Computed values

Q: What does PBEsol give for Zn2GaPN4 (space group I-4) (remark: without LO-TO splitting)?
A: The maximum zone-center phonon frequency (no LO-TO splitting) is 865 1/cm.

Q: What does PBEsol give for Ca2ZrSnP3N (space group Pm)?
A: The cell volume per atom is 19.8 A^3/atom.

Task: estimate the PET-OMat-S (machine-learned potential) result for Mn incorporated on the Fe sublattice (MnFe) (site 2 of 3) in Fe3Pt4Ni (space group Pmma) (substituted fraction x = 1/12).
Answer: substitution energy E_sub -0.24 eV

Task: estimate the r2SCAN result for a neutral As-on-Ga antisite in InGaAl4As6 (space group P3m1) (48-atom cell).
Answer: net spin magnetization integrated over the cell 0.000 μB and largest local magnetic moment (spin contribution) 0.000 μB

Task: estimate the PBEsol+DMFT result for Ru incorporated on the Fe sublattice (RuFe) (10-fold site) in Fe2Te (space group P-3m1) (substituted fraction x = 1/16).
Answer: maximum long-time d-shell magnetic moment in the paramagnetic phase 2.252 μB and largest instantaneous d-shell moment m_inst 2.570 μB

Task: estimate the PBEsol result for Zr substituting for Hf in HfNiAl5 (space group P4/mmm) (1 in 4).
Answer: DOS within ~0.4 eV of EF 0.384 states/eV per atom

Q: What does HSE06 give for La incorporated on the Ba sublattice (LaBa) in BaPt2Zn2 (space group I4/mmm) (substituted fraction x = 1/5)?
A: The substitution energy E_sub is -0.94 eV.

Q: What does LDA give for the (010) K2AgAuS2 surface (space group C2/m) (12.6-Å-thick slab)?
A: The CBM depth below vacuum is 3.03 eV.

Task: estimate the WC result for the (100) SrVCoP2 surface (space group I-4m2) (7.6-Å-thick slab).
Answer: work function Φ 3.42 eV

Q: What does LDA give for Zr2SO3I4 (space group P1) (remark: doubtful)?
A: The hole effective mass mh* harmonically averaged over directions is 1.100 m_e.

Task: estimate the HISS+SOC result for the (110) Ba4Bi2S surface (space group C2/m) (8.9-Å-thick slab).
Answer: calculated energy gap 0.88 eV

Q: What does HSEsol+SOC give for the (010) KHg2AlS4 surface (space group I222) (11.2-Å-thick slab)?
A: The calculated energy gap is 2.94 eV.

Task: estimate the r2SCAN result for the (110) surface of ZrIrPdAl (space group F-43m) (4.5 Å film).
Answer: DOS within ~0.2 eV of EF 0.695 states/eV per atom

Q: What does rSCAN give for Se incorporated on the O sublattice (SeO) in Zr3O (space group R-3c) (substituted fraction x = 1/8) (remark: doubtful: it includes the strain energy of another functional's geometry)?
A: The substitution energy E_sub is 4.89 eV.

Q: What does HSE06 give for the (100) Hf2Ta3VC6 surface (space group C2/m) (4.7-Å-thick slab)?
A: The calculated energy gap is 0.00 eV.

Q: What does HSE06 give for Sc3HfO (space group Cm)?
A: The calculated energy gap is 0.00 eV.

Task: estimate the M06 result for ordered Sc0.2In0.4Al0.4N (space group Cm).
Answer: calculated largest energy gap near the Fermi level 3.747 eV and calculated E_LUMO − E_HOMO 3.747 eV

Task: estimate the HISS result for S incorporated on the Se sublattice (SSe) in a sheet of chromium selenide bromide (substituted fraction x = 1/12).
Answer: CBM depth below vacuum 5.19 eV

Q: What does HSE06 give for the (010) PtNi4CuAl4 surface (space group Amm2) (3.8-Å-thick slab) (remark: doubtful: it includes the strain energy of another functional's geometry)?
A: The surface energy is 1.89 J m⁻².

Q: What does r2SCAN+D3(BJ)+SOC give for the (11-20) YScAu2Ge2 surface (space group P3m1) (6.5-Å-thick slab)?
A: The work function Φ is 4.32 eV.

Q: What does r2SCAN give for Ni incorporated on the Co sublattice (NiCo) in RuCo2PtAl4 (space group C2/m) (substituted fraction x = 1/8)?
A: The DOS within ~0.4 eV of EF is 0.329 states/eV per atom.

Task: estimate the HSE06 result for the (010) surface of CaZr5N6 (space group C2/m) (14.6 Å film).
Answer: calculated energy gap 0.00 eV

Q: What does HSE06 give for the (001) ZnSb2 surface (space group P2_1/c) (4.3-Å-thick slab)?
A: The ionisation energy is 5.21 eV.

Q: What does r2SCAN give for the neutral Mn vacancy (VMn) (next to 2 Co, 1 Fe, 3 Mn and 6 Ni) in Mn2Fe3Co2Ni3 (space group Pm) (supercell of 30 atoms)?
A: The DOS within ~0.4 eV of EF is 0.801 states/eV per atom, the spin polarisation in the vicinity of the Fermi level is -50.76 %, the net spin magnetization integrated over the cell is 57.33 μB and the largest local magnetic moment (spin contribution) is 3.465 μB.